When atomic Cl on NH2/NH-covered β-Si3N4(0001) (6.0 and 6.0 per square nanometre, respectively) (coverage 0.67 per nm²) is calculated with r2SCAN+rVV10 (remark: a self-trapped state could be lower; the gap nearly closes, so it's sensitive to the cell and method), the net Bader charge of the adsorbate is -0.78 e, the vacuum level shift upon adsorption is 1.54 eV and the adsorbate magnetic moment, Hirshfeld spin analysis, magnitude is 0.01 μB.

We ran rev-vdW-DF2 on adsorbed Ir(CH2CHCH2)3 on IrAl(110) (mixed Al/Ir termination, CH2CHCH2 precoverage 2.8 nm⁻²) (1.79 nm² cell) and found that its net Bader charge of the adsorbate is -0.05 e, its ΔWF on adsorption is -0.11 eV and its highest adsorbate normal-mode frequency (harmonic approximation) is 3104 cm-1.

We ran rev-vdW-DF2 on CH3N(CH3)CH2CN(CH)CH3 adsorbed on the Al/Co-terminated CoAl(110) surface and found that its net Bader charge of the adsorbate is -0.61 e, its adsorption-induced work function shift Δφ for a surface area of 0.91 nm² per adsorbate is -1.89 eV and its highest adsorbate normal-mode frequency (harmonic approximation) is 3057 cm-1.

We ran rev-vdW-DF2 on NHNH adsorbed on F-precovered Rh(111) with 11.9 F atoms per nm² (1.01 nm² cell) and found that its net Bader charge of the adsorbate is 0.54 e, its ΔWF on adsorption is -0.59 eV and its highest adsorbate normal-mode frequency (harmonic approximation) is 2540 cm-1.